Calculated properties

PBE+D3 run on MgCd3Te4 (space group P3m1), neutral Te vacancy (site 2 of 4), 32-atom cell, from the pure elements (remark: doubtful: it includes the strain energy of another functional's geometry) finished: formation energy = 2.57 eV
r2SCAN run on ordered Hf0.5Zr0.5O2 (space group I41/a, tetragonal), neutral native Zr interstitial, pure-element reservoirs, 24-atom supercell finished: formation energy = 3.74 eV
PBE+D3(BJ) run on ordered WS1.5Se0.5 (space group P3m1, trigonal), neutral W vacancy (next to 6 S), pure-element reservoirs, 24-atom supercell finished: formation energy = 6.38 eV
SevenNet-l3i5 (machine-learned potential) run on alpha-lead dioxide (space group Pbcn, orthorhombic), neutral H interstitial, 24-atom host supercell, Pb-rich regime finished: formation energy = -1.67 eV